First-principles data

r2SCAN predicts that Sn$_{5}$GeSi$_{3}$C$_{3}$ in #8 (+2% (010) biaxial strain) has a volume of 21.2 A^3/atom.